formula; space group; system; theory; work function Φ [eV]
Ti2ZrHfN4(100) surface; I4/mmm, tetragonal; thickness t = 4.4 Å; GGA-PBEsol; 2.6